[MACE-MPA-0 (machine-learned potential)] Li₅Sn₂ (R3̄m), (0001) surface, d_slab = 13.2 Å: γ_surf = 0.65 J m-2
[rigid-ion Morse (force field)] rock salt BaO (Fm3̄m), (110) surface, d_slab = 11.9 Å: γ_surf = 1.00 J m-2
[PET-OMat-S (machine-learned potential)] ordered TaAs₀.₅P₀.₅ (Imm2): Hill-averaged shear modulus GH = 105.1 GPa, polycrystalline Young's modulus (Hill) = 266.2 GPa
[SevenNet-l3i5 (machine-learned potential)] ordered Hf₀.₅Ti₀.₅TaO₄ (Cmm2): Hill-averaged shear modulus GH = 77.79 GPa, polycrystalline Young's modulus (Hill) = 205.8 GPa, maximum zone-centre phonon frequency ω_max of the modelled cell = 652.3 1/cm, Hill-averaged Poisson ratio = 0.323, longitudinal sound velocity vl (polycrystalline) = 6.004 km/s, polycrystalline shear wave velocity = 3.071 km/s
[PBEsol] ordered Si₀.₁₂₅Ge₀.₈₇₅ (Cmm2), neutral Si self-interstitial, biaxially strained by -1% in the (110) plane, cell of 32 atoms: maximum host-atom displacement = 2.371 Å
[PBE+D3] ordered Sn₀.₅Si₀.₅O₂ (C222₁), neutral H at an interstitial site, simulation box of 24 atoms: net μ_spin per cell = 1 μB, maximum atom-resolved spin moment = 0.258 μB
[PBEsol] Cu (Fm3̄m), neutral vacancy, simulation box of 27 atoms: density of states within about 0.4 eV of the Fermi energy = 0.288 states/eV per atom
[LDA] PbCdSSe (R3m), neutral S vacancy, 28-atom host supercell, chemical potentials taken from the elemental phases (remark: doubtful: it includes the strain energy of another functional's geometry): E_f = 2.66 eV